{"compound": "orthorhombic Nb₅MoTe₄", "space_group": "Cmmm", "method": "r2SCAN+rVV10", "mass density [g/cc]": 7.98, "formation energy with respect to competing phases [meV per atom]": 74, "cohesive energy [eV per atom]": 5.35, "DOS at E_F [per eV per atom]": 0.46}
{"compound": "orthorhombic MnAlBO₄", "space_group": "Pnma", "method": "r2SCAN+U", "mass density [g/cc]": 4.00, "formation energy with respect to competing phases [meV per atom]": -1}
{"compound": "eta-Ti3N2", "space_group": "R-3m", "method": "r2SCAN meta-GGA", "mass density [g/cc]": 5.11, "formation energy with respect to competing phases [meV per atom]": 11, "cohesive energy [eV per atom]": 6.38, "DOS at E_F [per eV per atom]": 0.35}
{"compound": "trigonal Sc₃O", "space_group": "P-3m1", "method": "SCAN", "mass density [g/cc]": 3.39, "DOS at E_F [per eV per atom]": 0.50}